First-principles data

- Y3SbO6 in R-3, rhombohedral: r2SCAN volume 15.2 Å^3/atom
- Zn16ZrTi7O32 in C2/m, monoclinic: r2SCANh volume 10.8 Å^3/atom
- AgCuInGaTe4 in I-4: r2SCAN+rVV10 volume 30.0 Å^3/atom
- K16TiSi7Se8S16 in Cm: r2SCAN+rVV10 volume 28.1 Å^3/atom